First-principles data

With r²SCAN+rVV10, we obtain for the etch step (*N)SiF3 + HCl(g) + H2O(g) → *NH + H2O(g) + SiClF3(g) (HCl breaking the last Si-N back bond, with H2O as the proton's relay; once the site has reacted with 2 HF; the site also has a dative bond) on β-Si3N4(0001) terminated with 6.0 NH2/nm² and 6.0 NH/nm² (in-plane supercell area: 1.50 nm2) (remark: not checked against measurements; other bonds change too; the by-product is still bonded; the reference surface relaxed to a lower form) a reaction energy (from the separated reactants to the adsorbed products, before desorption) of -1.37 eV and a desorption energy of both gaseous products of 1.37 eV.
Calculations on the gas-phase abstraction SiHCl3 + Br → SiCl3 + HBr with PBE0-D3(BJ)//ωB97X-D3(BJ) yield a reaction enthalpy at 298 K of 7.4 kJ/mol.